orthorhombic ordered Co2Ge0.5Si0.5 (#55) | DFT (PBEsol) | max. atomic moment 0.87 Bohr magnetons | μ_0M 0.27 T | spin polarization ratio at the Fermi energy (absolute value) 1 % | lowest energy among non-FM spin configurations, referenced to FM 7 meV per magnetic atom
tetragonal Cs2IF (#129), (211) facet | DFT (r2SCAN) | surface energy σ 0.2 J m⁻²
monoclinic V3Sb4 (#12) | r2SCAN+rVV10 | max. atomic moment 2.33 Bohr magnetons | μ_0M 0.04 T | spin polarization ratio at the Fermi energy (absolute value) 0.00 % | lowest energy among non-FM spin configurations, referenced to FM -199.9 meV per magnetic atom
monoclinic Ti3Mn2N5 (#12) | DFT (r2SCAN) | density 5.42 g/cc | signed distance to the hull of all other phases (positive above) 67 meV atom⁻¹ | E_coh 5.79 eV atom⁻¹ | DOS at E_F 0.26 per eV per atom